Calculated properties

Crystal	Symmetry	Case	Functional	Remark	Result
wurtzite AlN	-	oxygen–germanium complex (O_{N}–Ge_{Al}), charge +1, spin 1/2, about Cs symmetry, nucleus: Al with 1 O at 1.84 Å and 3 N at 1.86 to 1.89 Å, 3.3 Å from the atom with the most spin	HSE06	this charge is never the stable one	²⁷Al quadrupolar coupling constant 10.4 MHz; quadrupolar asymmetry parameter η_Q 0.30; N↑ − N↓ in the atom's Voronoi cell 0.001 electrons; s contribution to the site's PAW-sphere spin magnetisation -0.001 electrons
corundum (Al2O3)	-	aluminum-site sodium, charge -1, spin 1/2, about C1 symmetry, nucleus: Al with 6 O at 1.81 to 2.04 Å, 1.88 Å from the atom with the most spin	r2SCAN on HSE06 geometries	-	²⁷Al quadrupolar coupling constant -4.99 MHz; N↑ − N↓ in the atom's Voronoi cell -0.006 electrons
HfO4Si	I4_1/amd, No. 141	nitrogen–aluminum complex (N_{O}–Al_{Si}), charge +3, spin 1/2, about C1 symmetry, nucleus: Al with 4 O at 1.70 to 1.81 Å, part of the defect, 2.91 Å from the atom with the most spin	PBEsol on HSE06 geometries	-	²⁷Al quadrupolar coupling constant -13.3 MHz; N↑ − N↓ in the atom's Voronoi cell 0.001 electrons
wurtzite GaN	P63mc	Al on Ga's site next to Zn on Ga's site, charge 0, spin 1/2, about C1 symmetry, nucleus: Al with 4 N at 1.86 to 1.91 Å, part of the defect, 3.83 Å from the atom with the most spin	PBEsol on HSE06 geometries	-	²⁷Al quadrupolar coupling constant -2.72 MHz; N↑ − N↓ in the atom's Voronoi cell 0.000 electrons